Simulation summary

Calculations on conduction electrons in orthorhombic Ca3LaP2N (Immm) with r²SCAN + spin-orbit coupling (remark: The undoped crystal's own electrons and holes change the coefficient by 10 μV/K or more up to 10¹⁸ per cm³ at 900 K, and the second set's often at heavier doping and lower temperature too. Those values hang on the gap, and on giving electrons and holes the same relaxation time. r2SCAN usually makes a gap too narrow. HSE06 gives these bands a gap of 1.41 eV) yield a peak τ-scaled power factor σS²/τ at 300 K of 4.3 ×10¹⁰ W/(m K² s), a peak τ-scaled power factor σS²/τ at 600 K of 13 ×10¹⁰ W/(m K² s) and a peak τ-scaled power factor σS²/τ at 900 K of 28 ×10¹⁰ W/(m K² s).
Calculations on triclinic SrCaAl2Si2N6 (P1) with r2SCAN meta-GGA (remark: signs depend on the cell's orientation) yield a piezoelectric constant d21 of 0.7 pC/N, a piezoelectric constant d22 of -0.3 pC/N, a piezoelectric constant d23 of -1.3 pC/N, a piezoelectric constant d24 of 0.0 pC/N, a piezoelectric constant d25 of 3.2 pC/N and a piezoelectric constant d26 of -4.7 pC/N.